crystal	case	functional	remark	result
otherwise hydrogen-covered silicon (001)-(2×1) surface with SB steps in the rebonded configuration	reaction AsH3(g) → AsH2* + H* (dissociative adsorption) at the two atoms of the upper terrace's last dimer (bare Si and bare Si), 4.73 nm² cell	HSE06-D3(BJ)//r2SCAN+rVV10	not checked against measurements	adsorption energy before reaction (negative if bound) -0.81 eV; reaction energy (from the separated reactants to the product) -2.57 eV
OH-terminated α-cristobalite SiO2(101), 4.9 single SiOH/nm²	reaction O-H* + GaEt3 → O-GaEt2* + C2H6 (first ligand exchange), 1.63 nm² cell	ωB97M-V//r2SCAN+rVV10	not checked against measurements	adsorption energy before reaction (negative if bound) -1.01 eV; reaction energy (from the separated reactants to the separated products) -1.48 eV; reaction energy (from the separated reactants to the separated products, at the best site found) -1.93 eV; reaction energy (from the separated reactants to the adsorbed products, before desorption) -1.87 eV; desorption energy of the gaseous product 0.39 eV